DFT results

- rs-GaN with 12.5 cation% Li and 25 cation% Ti, stress-free, Ga30Ti12Li6N48 SQS supercell, one configuration: r²SCAN+rVV10 (remark: not checked against measurements) a lattice parameter 4.226 Å
- cyclo[C(CH2O)CHCHCHCH]_ad + O_ad → cyclo[C(CHO)CHCHCHCH]_ad + OH_ad on the (100) surface of Rh: harmonic transition-state theory on rev-vdW-DF2 (remark: this method missed its lab check on barriers) 200 °C forward rate constant per site at unit coverages, log10(k/s⁻¹) 1.2, 300 °C forward rate constant per site at unit coverages, log10(k/s⁻¹) 3.3, 400 °C forward rate constant per site at unit coverages, log10(k/s⁻¹) 4.7, log10 of the site-normalized backward rate constant in s⁻¹ at unit coverages, 300 °C 0.7
- isolated Al adatom on a 1T-PtSe2 monolayer: r²SCAN+rVV10 (remark: this method missed its lab check on barriers; may depend on the cell and k-mesh) activation energy for adatom hopping along the easiest direction 0.325 eV
- Si vacancy near the interface of HfO2/SiO2 on Si0.5Ge0.5(001) strained in-plane to Si, depth 7.4 Å into Si0.5Ge0.5 from interface 1 (top Si0.5Ge0.5(001)/SiO2 interface), bonded to 4 Si: r²SCAN (remark: one site in one model; shallow levels aren't counted; the defect moves or rebonds away from this site; its rebonding leaves an atom further out short of a bond) charge state with minimum formation energy at the Si0.5Ge0.5 VBM 1 e, stable charge state at the CBM of Si0.5Ge0.5 -2 e
- amorphous In-Ga-Zn oxide (In:Ga:Zn = 3:1:1), Ga atom (with a share of the trapped electrons; neighbours O at 1.88, 1.89 and 2.01 Å; nearest metal In at 2.80 Å; 1.45 Å from the defect) at an O vacancy (charge 0; the missing O was bonded to 2 In, 1 Ga and 1 Zn; nearest metals Ga at 1.4 Å, In at 2.0 Å, In at 2.2 Å, Zn at 2.6 Å and Ga at 3.2 Å): LAK on r²SCAN geometries (remark: such values missed their lab check; a learned potential made the glass; it may ionize in a larger cell) ⁷¹Ga C_Q 23.0 MHz, quadrupole asymmetry parameter η 0.86
- gas-phase ion-pair formation e⁻ + Zr(tBu)(OMe)3 → Zr(tBu)(OMe)2⁺ + OCH3⁻ + e⁻: ωB97M-V//ωB97X-D3(BJ) (remark: not checked against measurements) thermochemical reaction threshold ΔE(0 K) 8.98 eV
- a-InGaZnO (In:Ga:Zn = 1:4:1) with one O atom replaced by N, O site, d(Ga–O) = 1.85, 1.91, 2.01 Å in the defect-free cell: HISS (remark: a learned potential made the glass; not checked against measurements, and a related check on crystals missed; a single hole may be bound too weakly; one site in one model; includes a lasting rearrangement of the glass) Ec − ε(0/1-) 1.58 eV, ε(0/1-) − Ev 2.05 eV
- a-InGaZnO4, O atom (bonded to 2 In, 1 Ga and 1 Zn; 3.66 Å from the defect) at an O vacancy holding one H (charge -1; as H on metal; the missing O was bonded to 3 In and 1 Zn; nearest metals In at 2.1 Å, In at 2.1 Å, In at 2.4 Å, Zn at 2.4 Å and Zn at 3.0 Å): LAK on r²SCAN geometries (remark: such values missed their lab check; a learned potential made the glass; it may ionize in a larger cell; metals trap two of the electrons, and in HSE06 such forms are almost never as stable as charge +1) C_Q(¹⁷O) -3.38 MHz
- bare Ge(100) in the p(2×2) buckled-dimer reconstruction, C atom (bonded to O and 2 C, and to Ge of the surface) of intact adsorbed acetone, at a coverage of 0.78/nm²: r²SCAN+rVV10 d(C–O) 1.42 Å, length of the C–C bond 1.51 Å, length of the C-Ge bond to the substrate 2.09 Å, height relative to the topmost heavy atom of the surface before adsorption 1.5 Å
- buckled-dimer Si0.5Ge0.5(100)p(2×2) surface without adsorbates, Si atom (bonded to 3 C and N; one of 2 alike) of intact adsorbed SiMe3(NHSiMe3), at a coverage of 0.82/nm²: r²SCAN on r²SCAN+rVV10 geometries (remark: one random arrangement of the alloy) Si Bader charge (ground state) 2.83 e, Bader charge of Si with the core hole (hole charge included) 1.96 e, number of electrons gained by the adsorbate on core-hole formation from Bader analysis, which overestimates the charge transfer 0.17, CLS_max − CLS_min for Si 2p3/2 over like atoms (initial state) 0.11 eV
- orthorhombic disilicon dinitride oxide (space group Cmc2_1), P_Si-P_Si, charge state 0: r²SCAN (remark: such values missed their lab check) initial-state N 1s BE shift vs. pristine bulk (one atom, 3.9 Å from defect center) 0.56 eV, initial-state N 1s BE shift vs. pristine bulk (one atom, 4.1 Å from defect center) -0.30 eV
- GaAs (space group F-43m), interstitial Zn at the As core of the Lomer edge dislocation, Burgers vector 1/2⟨110⟩, line along ⟨110⟩, glide plane (001), core structure: 5/7 ring, one defect per 16.0 Å of line: r²SCAN (remark: this method missed its lab check in Si; may be much too strong, as the cell's other dislocations add to the shear; the clean dislocation would itself be charged; the crystal between the cell's cores is strongly sheared) binding energy to the dislocation, positive if they attract, Fermi level 47% of the way up the gap, charge 0 at the core and +2 in the bulk 1.21 eV
- reaction Ni(CH2CHCH2)(Cp)* → Ni(CH2CHCH)(Cp)* + H* on Si-terminated NiSi2(111) precovered with 5.2 H per nm², periodic surface cell of 1.15 square nanometres: harmonic transition-state theory on r²SCAN+rVV10//rev-vdW-DF2 (remark: the same calculation in rev-vdW-DF2 missed its lab check on clean surfaces' barriers; may be too fast, as any rise to the separated fragments isn't counted) log10 of the forward rate coefficient in s⁻¹ at 200 °C 1.9, log10 of the forward rate coefficient in s⁻¹ at 300 °C 3.9, log10 of the forward rate coefficient in s⁻¹ at 400 °C 5.3, log10(reaction probability per collision from the gas) at 300 °C, site blocking by the layer ignored -0.1
- amorphous In-Ga oxide (In:Ga = 1:5), O atom (bonded to 1 In and 2 Ga at 1.86 to 2.20 Å) (the lower in coupling of 2 such), defect-free, quenched sample 8: r²SCAN (remark: such values missed their lab check; a learned potential made the glass) C_Q(¹⁷O) 3.43 MHz, quadrupole asymmetry parameter η 0.32
- RuH2(PF3)4 adsorbed on Ru(0001) with a precoverage of 1.9 PF3 nm⁻², periodic surface cell of 1.59 square nanometres: r²SCAN+rVV10//rev-vdW-DF2 (remark: the same calculation in rev-vdW-DF2 missed its lab check on clean surfaces; an adsorbed state may be short-lived; it may split as it lands) energy of adsorption (negative = exothermic) -1.32 eV
- MoCl adsorbed on Si-terminated Mo3Si(110) precovered with 5.9 O per nm², 1.35 nm² cell: rev-vdW-DF2 d_min(Mo–Si), adsorbate Mo to surface Si 2.41 Å, shortest adsorbate-surface Mo-Mo bond length 2.73 Å, Mo-Cl bond length of the adsorbed species 2.27 Å
- a-GaZnO (Ga:Zn = 1:1), O atom (neighbours Ga at 1.91 Å (which has 4 O), Zn at 1.92 Å (4 O), Zn at 1.98 Å (4 O), Zn at 2.17 Å (4 O); 3.84 Å from the defect) at an O vacancy (charge 0; the missing O was bonded to 2 Ga and 1 Zn; nearest metals Ga at 1.5 Å, Ga at 1.7 Å, Ga at 3.5 Å, Ga at 3.6 Å and Zn at 3.6 Å), 1 eV broadening applied, energy calibrant: measured ZnO peak: r²SCAN with a full core hole (remark: not checked against measurements; a learned potential made the glass; includes a lasting rearrangement of the glass) X-ray absorption cross-section σ at O K-edge peak 1 of 2 1.10 Mb, σ_peak (O K-edge, 2nd of 2 peaks) 0.39 Mb
- a-InZnO (In:Zn = 1:3), metal with a share of the trapped electrons at an O vacancy (charge 0): HSE06 ΔSCF on r²SCAN geometries (remark: not checked against measurements; a learned potential made the glass; most sites may ionize in a larger cell; some sites include a lasting rearrangement of the glass) mean In 3d core-level binding-energy shift over the 5 sites bonded to 5 O (relative to the In mean in the defect-free film) -0.41 eV
- the reaction Mo(N(CH3)2)2* → Mo(CH3NCH2)(N(CH3)2)* + H* on Mo/Si-terminated tetragonal MoSi2(110): harmonic transition-state theory on rev-vdW-DF2 (remark: this method missed its lab check on barriers; the barrier may be too low, as DFT didn't follow the whole path) log10 of the forward rate coefficient in s⁻¹ at 200 °C 6.9, log10 of the forward rate coefficient in s⁻¹ at 300 °C 7.9, log10 of the forward rate coefficient in s⁻¹ at 400 °C 8.6, log10 of the site-normalized backward rate constant in s⁻¹ at unit coverages, 300 °C 6.8
- sulfur-doped 4H-SiC (P6_3mc) containing 3.0×10²¹ cm⁻³ of substitutional S_C (6.25% of that sublattice), dopants: neutral and periodic, site: hexagonal, neighbors: 4 Si, lattice: undoped r2SCAN, site symmetry: 3m, SOC: off: TASK on r²SCAN geometries (remark: not checked against measurements; the structure may be peculiar to so small a cell; another form is close in energy, and other methods may prefer it; the conduction band edge is ill-defined) change in energy on doping of the lowest level arising from the conduction band edge splitting -2.783 eV, spectral weight of the lowest level of the split conduction band edge 13 %, ΔEC on doping, 2nd-lowest sublevel of the split edge -0.243 eV, unfolding weight of the second CBM sublevel in order of increasing energy 16 %, doping-induced conduction band edge shift ΔEc for the third split level from the bottom -0.105 eV, spectral weight of the third-lowest level of the split bottom of the conduction band 44 %
- bare α-quartz SiO2(0001) with a siloxane-bridged termination, one impact of a neutral 25 eV Kr atom, incident along the normal, aimed at a point 0.1 Å from the highest Si atom, on a line that passes 1.57 Å from O at the top and 1.51 Å from O 0.1 Å below the top, slab at 0 K: r²SCAN molecular dynamics (remark: one trajectory, not a mean) maximum depth d_max of Kr below the topmost host atom (negative above it) -0.69 Å, minimum projectile–O separation during the impact 2.11 Å, minimum projectile–Si separation during the impact 1.74 Å, maximum Si recoil energy in the slab 2.93 eV, maximum O recoil energy in the slab 3.66 eV
- SiO2 on Si0.75Ge0.25(001) pseudomorphic to Si, Si dangling bond (backed by two Si and one Ge, a centre of the Pb family) with B in place of the Si near the interface, distance from interface 1 into the Si0.75Ge0.25: 0.9 Å: HSE (remark: one site in one model) net spin magnetic moment in charge state -1 1 μ_B, closest-neighbor bond length of the B atom, to Si, charge state -1 1.940 Å, IAO-based partial atomic charge on B at total charge -1 -0.78 e, peak single-atom spin from Hirshfeld population analysis, on B, in the -1 charge state 0.46 μ_B
- (0001)-oriented wurtzite Al0.67Sc0.33N between shorted (110)-oriented molybdenum electrodes, 8 cation planes thick, ordered alloy with zigzag chains of the rarer cation, bcc Mo strained to fit the film, single domain, with Ga in place of all the outermost cations at its top interface: PBEsol on r²SCAN+rVV10 geometries (remark: not checked against measurements; an interface reacted; such voltages were far off in lab checks, mostly with the wrong sign) built-in bias Vbi (TE minus BE electron barrier, D = 0) 0.10 V
- orthorhombic zirconium disilicide (space group Cmcm), scandium diffusion via vacancies, substitutional on the Zr site, bound to V_Zr, lattice parameters c < a < b, chemical-potential bounds set by elemental phases or spontaneous vacancies, no competing compounds: RPBE on r²SCAN geometries (remark: the same calculation in r2SCAN missed its lab check; diffusion in real samples may be far faster) activation energy of diffusion with equilibrium vacancies, Zr-rich 7.93 eV, activation energy of diffusion with equilibrium vacancies, Si-rich 6.27 eV